DFT results

* FeMn3Sc2 in #194, Mn(Fe)^{×} defect, 36-site supercell: HSE12 density of states within about 0.4 eV of the Fermi level 0.508 states/eV per atom, spin polarisation near the Fermi level -47.29 %, net spin moment of the cell 65.58 μB, largest spin moment on one atom 3.748 μB
* Ni4Co3Fe3 in #156, Cu(Ni) defect (next to 3 Fe and 9 Ni), dopant: Cu, 25%: PBEsol density of states within about 0.4 eV of the Fermi level 1.075 states/eV per atom, spin polarisation near the Fermi level -38.21 %, net spin moment of the cell 13.71 μB, largest spin moment on one atom 2.306 μB